| Crystal | Space group | measured | Theory | Result |
|---|---|---|---|---|
| CaSnP₂ | No. 122 | - | DFT (r2SCAN) | crystal density 3.40 g/cc; formation energy with respect to competing phases 124 meV atom⁻¹; E_coh per atom 3.63 eV/atom |
| LaCuSi3 | I4mm | - | DFT-LDA | crystal density 5.64 g/cc; density of states at the Fermi level 0.43 per eV per atom |
| Li2PtSi | P4/nmm | - | DFT (r2SCAN) | crystal density 7.25 g/cc; formation energy with respect to competing phases 147 meV atom⁻¹; E_coh per atom 3.95 eV/atom; density of states at the Fermi level 0.31 per eV per atom |
| BaIr3Ga2 | P6/mmm | - | DFT (r2SCAN) | crystal density 12.86 g/cc; E_coh per atom 5.34 eV/atom; density of states at the Fermi level 0.50 per eV per atom |
| MgRh₄Al₃ | No. 229 | - | DFT (PBEsol) | crystal density 8.03 g/cc; density of states at the Fermi level 0.19 per eV per atom |
| SnGeCl₂F₂ | No. 4 | - | r2SCAN+rVV10 | crystal density 3.86 g/cc; formation energy with respect to competing phases 20 meV atom⁻¹; E_coh per atom 3.70 eV/atom |
| PbGe2Br3Cl3 | P3 | - | rev-vdW-DF2 | crystal density 4.48 g/cc |
| trigonal Tl₂MoO₄ | - | - | r2SCAN+rVV10 | crystal density 7.10 g/cc; formation energy with respect to competing phases 12 meV atom⁻¹; E_coh per atom 4.83 eV/atom |
| NaLiNb₂O₆ | No. 163 | - | DFT (r2SCAN) | crystal density 4.27 g/cc; formation energy with respect to competing phases 16 meV atom⁻¹; E_coh per atom 6.01 eV/atom |
| ScHfTcPt | No. 216 | - | DFT (r2SCAN) | crystal density 12.45 g/cc; formation energy with respect to competing phases 40 meV atom⁻¹; E_coh per atom 6.46 eV/atom; density of states at the Fermi level 0.27 per eV per atom |
| BiTeCl | No. 186 | - | r2SCAN+D4 | crystal density 6.15 g/cc; formation energy with respect to competing phases -32 meV atom⁻¹ |
| 3R-CuAlO₂ | - | density 5.104 g/cm³ (rhombohedral, X-ray) | r2SCAN+rVV10 | crystal density 5.18 g/cc; formation energy with respect to competing phases -20 meV atom⁻¹; E_coh per atom 5.72 eV/atom |
| Cs₂AgYCl₆ | No. 225 | - | DFT (PBEsol) | crystal density 3.79 g/cc |
| ScTiN₂ | No. 123 | - | DFT (r2SCAN) | crystal density 4.85 g/cc; E_coh per atom 6.60 eV/atom; density of states at the Fermi level 0.28 per eV per atom |
| SrAl2O4 | P63 | - | DFT (r2SCAN) | crystal density 3.55 g/cc; formation energy with respect to competing phases 7 meV atom⁻¹; E_coh per atom 6.22 eV/atom |
| Zr₄Ni₄TlPb₃ | No. 215 | - | DFT (PBEsol) | crystal density 10.17 g/cc; density of states at the Fermi level 0.53 per eV per atom |